Task: estimate the scalar-relativistic r2SCAN result for an isolated system of one neutral boron atom and one neutral nitrogen atom (lowest electronic state found).
Answer: energy of the HOMO with the atoms 0.05 Å apart -4.51 eV, energy of the HOMO with the atoms 0.07 Å apart -4.41 eV, energy of the HOMO with the atoms 0.1 Å apart -4.11 eV, energy of the HOMO with the atoms 0.125 Å apart -3.61 eV, energy of the HOMO with the atoms 0.15 Å apart -3.39 eV and energy of the HOMO with the atoms 0.2 Å apart -3.37 eV

Task: estimate the transition-state theory on rev-vdW-DF2//r2SCAN+rVV10 (no better than guessing on published processes) result for the initial uptake of MoO2Cl2 after the inhibitor acetylacetone (enol) (100 Pa; a full layer wherever it stays) on clean Mo(110) vs. amorphous HfO2 with 6.7 OH/nm² (precursor at 10 Pa) (remark: this method missed its lab check on sticking probabilities; first steps on ideal surfaces, not a film's selectivity; one patch of a glass that a learned potential made; this approach missed its lab check on selectivity; uptake on HfO2 is rough; uptake on Mo(110) is rough).
Answer: log10(R_Mo(110)/R_HfO2) for uptake at 250 °C 2.6

Q: What does ωB97M-V//r2SCAN+rVV10 give for adsorption system of HF on hydroxylated ZrO2(001) (monoclinic phase), 7.5 bridging OH nm^-2 (coverage 0.93 per nm², reacted: split into F (on Zr) and H (on O), 1 F-H bond opened) (remark: not checked against measurements; other products may be lower)?
A: The E_ads for reactive adsorption from the gas phase (negative if exothermic) is -1.57 eV.

Task: estimate the r2SCAN+rVV10//rev-vdW-DF2 result for SiC adsorbed on Rh(211) (remark: the same calculation in rev-vdW-DF2 missed its lab check; the slab's lower magnetic state isn't used).
Answer: formation energy relative to CH4(g), SiH4(g) and H2(g) -0.59 eV

Task: estimate the transition-state theory on HSE06-D3(BJ)//r2SCAN+rVV10 result for the reaction O-H* + Hf(OiPr)4 → O-Hf(OiPr)3* + iPrOH (Hf(OiPr)4 = tetraisopropoxohafnium) on OH-terminated amorphous SiO2 (4.1 OH nm⁻²) (1.45 nm² cell, gas at 10 Pa) (remark: r2SCAN+rVV10 missed its lab check on sticking probabilities; a lower path may exist; one patch of a glass that a learned potential made; the slab has a lower form).
Answer: Arrhenius activation energy for reaction from the adsorbed state (250 °C) 0.33 eV, log k (base 10, k in s⁻¹) for the surface reaction from the adsorbed state at 250 °C 9.0, lg(k_rev/s⁻¹), T = 250 °C 5.1 and log10 of the reaction probability per surface collision at 250 °C 0.0

Q: What does r²SCAN give for a Mn atom occupying a Hf lattice site (Mn_Hf) in ordered Hf0.5Zr0.5O2 [Pc, no. 7] (an ordered alloy, in its lowest form at each charge) (remark: the supercell may bias an open shell's anisotropy; not checked against measurements)?
A: The biaxial strain coefficient of the formation energy, (001) plane, tensile strain positive, charge state q = 0 is 54 meV/% and the strain derivative of the defect formation energy under uniaxial tension along [100], charge state 0 is -18 meV/%.

Q: What does r2SCAN+rVV10 give for one Pb atom on free-standing pristine monolayer 1T-TiS2 (where it lands)?
A: The atoms-in-molecules (AIM) charge on Pb is 1.09 e, the minimum Pb–S distance is 2.67 Å and the minimum Pb–Ti distance is 3.38 Å.

Q: What does transition-state theory on rev-vdW-DF2//r2SCAN+rVV10 give for the reaction Si-H* + MoCp2H2 → Si-MoH2(C5H5)* + CpH (MoCp2H2 = bis(cyclopentadienyl)dihydridomolybdenum) on H/Si(100)-(2×1) at one H per dimer atom (1.18 nm² cell, gas at 10 Pa) (remark: this method missed its lab check on sticking probabilities; a higher saddle may lie on the way; a lower path may exist; with estimated vibrations)?
A: The Arrhenius activation energy for reaction from the adsorbed state (250 °C) is 1.39 eV, the log k (base 10, k in s⁻¹) for the surface reaction from the adsorbed state at 250 °C is -0.6, the lg(k_rev/s⁻¹), T = 250 °C is 10.0 and the log10 of the reaction probability per surface collision at 250 °C is -14.0.